{"formula": "ζ′-SnAu5", "case": "uniaxial strain ∥ [11-20]: +1%", "xc": "PBE", "calculated band gap [eV]": 0.00, "expt.": "unstrained SnAu5 (R32): band gap = 0 eV (a metal, no gap)"}